DFT results

amorphous Al2O3 covered by Pt3Hf by r2SCAN (remark: a learned potential made the glass) => vacuum work function of the separated metal slab 4.561 eV, unrelaxed W_sep 1.699 J/m2
amorphous Al2O3 covered by Ni3Be by r2SCAN (remark: a learned potential made the glass) => vacuum work function of the separated metal slab 4.448 eV, unrelaxed W_sep 1.880 J/m2